DFT results

| Compound | Space group | System | Method | Remark | Result |
|---|---|---|---|---|---|
| In2Br5Cl | P1 | - | DFT (LDA) | doubtful | directionally averaged hole effective mass (harmonic mean) 1.800 m0 |
| Ge1 Ni1 | No. 129 | (110) biaxial strain, ε = -4.5% | DFT-r2SCAN | - | N(E) within ~0.2 eV of E_F 0.321 states/eV per atom; average v_F 5.577 10⁵ m/s; strain-induced change in total energy 71.88 meV/atom; average in-plane stress (tensile positive) -22.12 GPa |
| As1 Ba4 Br1 Se2 | No. 10 | - | GLLB-SC | doubtful | m_e* 0.43 m0 |
| CS14 | R-3m | at 6 GPa | SevenNet-0+D3(BJ) (machine-learned potential) | without LO-TO splitting | highest phonon wavenumber at q = 0 (without LO–TO splitting) 1365 cm⁻¹ |
| Ba1 Mn1 O6 W1 | No. 149 | +1% [112̄0] uniaxial strain | DFT-PBEsol | - | highest spin moment of any atom 2.524 Bohr magnetons; strain-induced change in total energy 0.585 meV/atom; stress along the uniaxial loading direction (positive for tension) 1.332 GPa |
| Cd1 Cu2 O2 Se2 Sr2 | No. 139 | with the lattice vectors of Sr₂Cu₂ZnO₂Se₂ | DFT-r2SCAN | - | softest optical mode frequency at q = 0 (negative if unstable) -202.4 cm⁻¹ |
| As1 Ga2 In2 P2 Sb1 | No. 6 | P = 0.5 GPa | r2SCAN+SOC | - | V/N 25.4 Å³/atom |
| Al1 Ge2 O7 Sc1 | No. 5 | - | SevenNet-l3i5 (machine-learned potential) | - | E_form -2.37 eV/atom |
| RuIr2Cu | P4/mmm | - | PET-OMat-S (machine-learned potential) | - | V/N 13.7 Å³/atom |
| BaIrNiGa | R3m | - | DFT (LDA) | - | N(E) within ~0.2 eV of E_F 0.729 states/eV per atom; average v_F 2.376 10⁵ m/s |
| Mn2 Pd1 Ti3 | No. 123 | - | DFT-PBEsol | - | softest optical mode frequency at q = 0 (negative if unstable) 82.69 cm⁻¹ |
| Ag3 F1 O4 Se1 | No. 215 | - | HISS | - | computed band-gap energy 3.11 eV |